[r²SCAN+rVV10] MgCd₂Se₃ in Imm2, No. 44: formation energy = -0.97 eV per atom
[r²SCAN+rVV10] CaMgAl in Imma, No. 74: formation energy = -0.21 eV per atom
[r2SCAN] Ba₂₄Nb₁₅VO₆₄ in R3m, No. 160: formation energy = -3.16 eV per atom
[r2SCAN] PrTh₃₁ in Pm3̄m, No. 221, spin-unpolarized: formation energy = 0.01 eV per atom
[r²SCAN+rVV10] Na₂SnO₃ in Cmcm, No. 63, spin-unpolarized: formation energy = -1.79 eV per atom [measured: Na2SnO3 (phase not stated): formation enthalpy = -1154 kJ/mol]
[r2SCAN] Lu2RuAl4Ge2 in I4/mmm: formation energy = -0.69 eV per atom
[r2SCAN] Pb₃SiO₅ in P2₁, No. 4: formation energy = -1.87 eV per atom
[r2SCAN] MgCd₇O₈ in P3m1, No. 156: formation energy = -1.39 eV per atom